Computed values

Calculations on LaBr₄O₄Cl (space group P1̄) with r2SCAN+rVV10 yield a calculated E_gap of 1.42 eV.

With r2SCAN+rVV10, we obtain for Cd₂TeI₂ (space group I4̄m2) an energy of exfoliation of 12.1 meV Å⁻².

Calculations on GaCuSc₂ (space group Fm3̄m) with DFT-PBEsol yield a ρ of 5.31 g cm⁻³ and a total density of states (TDOS) at E_F of 0.68 per eV per atom.

With DFT-r2SCAN, we obtain for Al₆Ni₅Mo (space group P4/mmm) a V/N of 12.3 Å³ per atom.

Calculations on MgNa₂H₄ (space group I4/mmm) (temperature: 300) with self-consistent phonons (a learned potential corrected by r2SCAN+rVV10, on DFT's structure as the potential relaxed it when warm) yield a minimum static SCPH frequency in the supercell at room temperature with a machine-learned potential corrected to r2SCAN of -115 cm⁻¹, a static frequency of the softest cell-doubling mode at room temperature (SCPH, r2SCAN-corrected potential) of -111 cm⁻¹, a static SCPH frequency of the lowest zone-center optical mode at room temperature using an r2SCAN-corrected MLIP of 112 cm⁻¹, a lattice anharmonicity σ for thermal plus zero-point displacements at room temperature by SCPH with an r2SCAN-corrected machine-learning force field of 0.39, a volume at room temperature from SCPH with an r2SCAN-corrected machine-learned potential of 12.76 Å³ per atom and a lowest temperature of dynamical stability from SCPH with an r2SCAN-corrected MLIP of 860 K.

Calculations on BiSeBr (bismuth selenobromide) (space group Pnma) with DFT-r2SCAN yield a high-frequency dielectric constant of 9.21.

With rev-vdW-DF2, we obtain for rock-salt potassium hydride a ρ of 1.49 g cm⁻³ and an E_compound − E_competing phases of -88 meV/atom. Experimentally, KH (Fm-3m) has a density of 1.43 g/cm³ (rock salt, X-ray density).

Calculations on MgBaPF (space group P4/nmm) with DFT-HSE06 yield a calculated direct band gap of 2.46 eV.

Calculations on Zn₃Au₃Cs₂ (space group P3m1) with r2SCAN+rVV10 yield a ρ of 7.67 g cm⁻³, an E_compound − E_competing phases of 31 meV/atom, a cohesive energy E_c of 2.48 eV atom⁻¹ and a total density of states (TDOS) at E_F of 0.31 per eV per atom.

Calculations on Bi₂GaLiK₂ (space group Ibam) with r2SCAN+rVV10 yield a ρ of 5.07 g cm⁻³, an E_compound − E_competing phases of -25 meV/atom and a cohesive energy E_c of 2.43 eV atom⁻¹.

Calculations on AlCa₃N (space group Pm3̄m) with DFT-r2SCAN yield a heat of formation of -0.59 eV atom⁻¹.

With r2SCAN+U, we obtain for Mo₃Zn₂O₈ (space group P6₃mc) a compression modulus of 191 GPa.

With r2SCAN+rVV10, we obtain for Pt₄HgS₅ (space group P2/c) a V/N of 19.1 Å³ per atom.

With DFT-r2SCAN, we obtain for Mn₂SeS (space group Pmmn) a V/N of 18.4 Å³ per atom.

Calculations on AcBr₃ (actinium bromide) (space group Cmcm) (temperature: 300) with Boltzmann equation in PET-MAD, on a structure that the potential relaxed and DFT didn't yield a relative coherence contribution to the lattice thermal conductivity at room temperature (BTE, machine-learned potential) of 15 %, a τ_4ph⁻¹/τ_tot⁻¹ for heat-carrying phonons at room temperature (machine-learned potential, Boltzmann equation) of 13 % and a thermal-conductivity-weighted median phonon mean free path at room temperature from the BTE with a machine-learning interatomic potential of 8.4 nm.

Calculations on LaPb₃CsTe₅ (space group R3m) with r2SCAN+rVV10 yield a lowest optical phonon frequency at Γ of 24 cm⁻¹, a highest Γ-point phonon frequency including LO–TO splitting of 158 cm⁻¹ and a mean polar phonon frequency of 51 cm⁻¹.

With DFT-HSE06, we obtain for AlSiS₃ (space group C2/m) a calculated direct band gap of 3.66 eV.

Calculations on TiNaF₅ (space group C2/c) with DFT-r2SCAN yield a V/N of 14.5 Å³ per atom.

With DFT-r2SCAN, we obtain for SnNa (space group I2₁3) a calculated E_gap of 0.36 eV.

Calculations on WOCl₃ (tungsten oxytrichloride) (space group Immm) with DFT-r2SCAN yield a high-frequency dielectric constant of 4.79, a lowest optical phonon frequency of -96 cm⁻¹, a highest Γ-point phonon frequency including LO–TO splitting of 794 cm⁻¹, a maximum refractive index n over all polarization directions of 2.48 and a largest principal value of Z*(W) of 11.83 e.

With r2SCAN+rVV10, we obtain for HgAg₂SiTe₄ (space group P4̄2m) a heat of formation of -0.07 eV atom⁻¹.

Calculations on Pt₃B₂ (space group P6₃/mmc) (spin-unpolarized) with DFT-r2SCAN yield a ρ of 16.40 g cm⁻³, a cohesive energy E_c of 6.08 eV atom⁻¹ and a total density of states (TDOS) at E_F of 0.14 per eV per atom.

Calculations on Pb₂ScTaO₆ (lead scandium tantalate) (space group R3) with DFT-r2SCAN yield a V/N of 13.6 Å³ per atom.

With DFT-PBEsol, we obtain for SnLi (space group P4/mmm) a resistivity of a square wire of width 8 nm at room temperature of 10.9 micro-ohm cm.